Q: What does r2SCAN meta-GGA give for Rb2HgF8 in C2/m?
A: The absolute value of the spin moment μ_S at the Hg site (SOC included) is 0.57 μB.

Task: estimate the r2SCAN+U result for Cs2TlFeF6 in Fm-3m, no. 225.
Answer: absolute value of the spin moment μ_S at the Fe site (SOC included) 4.08 μB

Q: What does r2SCAN+rVV10 give for Ba2NpSe2S2 in I4/mmm?
A: The absolute value of the spin moment μ_S at the Np site (SOC included) is 2.69 μB.

Task: estimate the r2SCAN meta-GGA result for PbGd2Si2S8 in Cc, no. 9.
Answer: absolute value of the spin moment μ_S at the Gd site (SOC included) 6.95 μB

Q: What does r2SCAN+rVV10 give for TlS2O6F2 in P-3, no. 147?
A: The absolute value of the spin moment μ_S at the Tl site (SOC included) is 0.27 μB.

Task: estimate the r2SCAN meta-GGA result for CuRuTaO6 in P42nm, no. 102.
Answer: absolute value of the spin moment μ_S at the Cu site (SOC included) 0.77 μB and absolute value of the spin moment μ_S at the Ru site (SOC included) 1.37 μB

Task: estimate the r2SCAN meta-GGA result for Ba4CuIr2O9 in P1.
Answer: absolute value of the spin moment μ_S at the Cu site (SOC included) 0.59 μB

Task: estimate the r2SCAN+rVV10 result for RbUI6 in C2/m, no. 12.
Answer: absolute value of the spin moment μ_S at the U site (SOC included) 1.30 μB